Calculated properties

Q: What does r²SCAN give for Y2PdPt (P21/m)?
A: The mean Bader charge on yttrium atoms is 1.70 e, the mean Bader charge on palladium atoms is -1.46 e and the mean Bader charge on platinum atoms is -1.94 e.

Q: What does r²SCAN give for Pd4Ga3Al (R3)?
A: The mean Bader charge on palladium atoms is -0.85 e, the mean Bader charge on gallium atoms is 0.52 e and the mean Bader charge on aluminum atoms is 1.82 e.

Q: What does r²SCAN give for ordered Ni3Ge0.25Si0.75 (P4/mmm, tetragonal)?
A: The mean Bader charge on nickel atoms is -0.13 e, the mean Bader charge on germanium atoms is 0.23 e and the mean Bader charge on silicon atoms is 0.46 e.

Task: estimate the r2SCAN+rVV10 result for S3 Sb1 Sr1 (C2/m, monoclinic).
Answer: mean Bader charge on strontium atoms 1.58 e, mean Bader charge on antimony atoms 1.24 e and mean Bader charge on sulfur atoms -0.94 e

Q: What does r²SCAN give for Sr2Au3Ga6 (P-62m)?
A: The mean Bader charge on strontium atoms is 1.43 e, the mean Bader charge on gold atoms is -1.23 e and the mean Bader charge on gallium atoms is 0.14 e.

Q: What does r2SCAN+rVV10 give for Co1 Fe1 S2 (Aem2, orthorhombic)?
A: The mean Bader charge on cobalt atoms is 0.65 e, the mean Bader charge on iron atoms is 0.99 e and the mean Bader charge on sulfur atoms is -0.82 e.

Q: What does r2SCAN+rVV10 give for VS2 (P63mc)?
A: The mean Bader charge on vanadium atoms is 1.58 e and the mean Bader charge on sulfur atoms is -0.79 e.

Q: What does r²SCAN give for Ga1 La1 O1 Se2 (Pca21, orthorhombic)?
A: The mean Bader charge on lanthanum atoms is 2.08 e, the mean Bader charge on gallium atoms is 1.08 e, the mean Bader charge on oxygen atoms is -1.35 e and the mean Bader charge on selenium atoms is -0.90 e.

Q: What does r²SCAN give for Ir4 V3 W1 (Pmmm, orthorhombic)?
A: The mean Bader charge on vanadium atoms is 1.19 e, the mean Bader charge on tungsten atoms is 0.85 e and the mean Bader charge on iridium atoms is -1.10 e.

Q: What does r²SCAN give for La6 Ni6 P17 (I-43m, cubic)?
A: The mean Bader charge on lanthanum atoms is 1.68 e, the mean Bader charge on nickel atoms is -0.05 e and the mean Bader charge on phosphorus atoms is -0.58 e.

Q: What does r²SCAN give for Ba3CeRe2N8 (P-3m1)?
A: The mean Bader charge on barium atoms is 1.52 e, the mean Bader charge on cerium atoms is 2.15 e, the mean Bader charge on rhenium atoms is 2.23 e and the mean Bader charge on nitrogen atoms is -1.40 e.

Task: estimate the r²SCAN result for B6 Ca1 Fe12 (R-3m, rhombohedral).
Answer: mean Bader charge on calcium atoms 1.40 e, mean Bader charge on iron atoms 0.28 e and mean Bader charge on boron atoms -0.79 e

Q: What does r²SCAN give for Co25Si9 (P-3)?
A: The mean Bader charge on cobalt atoms is -0.12 e and the mean Bader charge on silicon atoms is 0.33 e.

Q: What does r²SCAN give for B24 Sr3 Y1 (Pmmm, orthorhombic)?
A: The mean Bader charge on strontium atoms is 1.52 e, the mean Bader charge on yttrium atoms is 2.01 e and the mean Bader charge on boron atoms is -0.27 e.

Task: estimate the r²SCAN result for Bi7 O18 Ta3 (C2/m, monoclinic).
Answer: mean Bader charge on bismuth atoms 1.97 e, mean Bader charge on tantalum atoms 3.04 e and mean Bader charge on oxygen atoms -1.27 e

Q: What does r²SCAN give for S8 Ti5 (C2/m, monoclinic)?
A: The mean Bader charge on titanium atoms is 1.73 e and the mean Bader charge on sulfur atoms is -1.08 e.